[optB88-vdW//r2SCAN+rVV10] a-MoO3 with 4.1 OH/nm² (Mo native oxide model), reaction O-H* + Ru(EtCp)2 → O-Ru(EtCp)* + EtCpH (Ru(EtCp)2 = bis(ethylcyclopentadienyl)ruthenium) at a full inhibitor layer of pyridine (bound by pyridine → C5H4N* + H*; 2.0 per nm²), simulation cell cross-section 1.46 nm² (remark: not checked against measurements; a structure isn't fully relaxed; one patch of a glass that a learned potential made): reaction energy before product desorption, relative to the separated reactants = -0.27 eV
[rev-vdW-DF2//r2SCAN+rVV10] clean tungsten (110) surface, reaction HfCp2Cl2 → Hf(C5H5)2Cl* + Cl* (HfCp2Cl2 = dichlorobis(cyclopentadienyl)hafnium) at a full inhibitor layer of butanethiol (bound by BuSH → C4H9S* + ½ H2; 6.1 per nm²), less one molecule per cell,, simulation cell cross-section 1.48 nm² (remark: not checked against measurements; a product has no bond to the surface, and might desorb; the reference layer relaxed to a lower form): reaction energy before product desorption, relative to the separated reactants = 0.71 eV
[r2SCAN+rVV10] (101) surface of α-cristobalite SiO2 with 4.9 single Si-OH groups per nm², reaction O-[C3H9Si]* + MoCl5 → O-MoCl4* + [C3H9Si]Cl at a full inhibitor layer of (dimethylamino)trimethylsilane (bound by SiMe3(NMe2) + H* → SiC3H9* + C2H7N; 2.5 per nm²), simulation cell cross-section 1.63 nm² (remark: not checked against measurements): reaction energy before product desorption, relative to the separated reactants = 0.15 eV, ΔE, separated reactants → separated products = -0.07 eV
[rev-vdW-DF2//r2SCAN+rVV10] bare NiAl(110) surface, reaction BuSH → SH* + C4H9* (BuSH = butanethiol), simulation cell cross-section 0.92 nm² (remark: not checked against measurements): annealed-surface reaction energy, separated reactants to adsorbed products = -0.98 eV